Calculated properties

With GFN1-xTB (tight binding), we obtain for SiC3 [No. 8] a ΔH_mix from the C2/m end members Si and C of 757.2 meV atom⁻¹.

Calculations on SiC (carborundum) [No. 8] with PET-OMAD-S (machine-learned potential) yield a ΔH_mix from the C2/m end members Si and C of -128.9 meV atom⁻¹.